First-principles data

DFT (r2SCAN) gives Y2AsSb (P3m1) a unit-cell parameter a of 4.220 Å, a unit-cell edge length c of 14.35 Å, a D_calc of 5.622 g/cm3, a mean nearest-neighbour distance of 2.998 Å, a shortest center-to-vertex distance in the As coordination polyhedron of 2.924 Å and a longest As–X distance (X = first-shell neighbor) of 3.010 Å.

PET-MAD-S 1.6 (machine-learned potential) gives Fr3Cs2AgSbP (R3m) an isotropic shear modulus μ (Hill approximation) of 2.42 GPa, a Young's modulus (Voigt–Reuss–Hill average) of 6.93 GPa, a c11 of 25.27 GPa, a c12 of 19.53 GPa, a c13 of 7.17 GPa and a c33 of 31.52 GPa.

vdW-DF3-opt2 predicts that Ta2MoSiC4 (P3m1) has a ΔE_f of 0.12 eV/atom.

SevenNet-l3i5 (machine-learned potential) gives MnZn12 (Im-3) (remark: without LO-TO splitting) a highest Γ-point phonon frequency of 226 cm-1.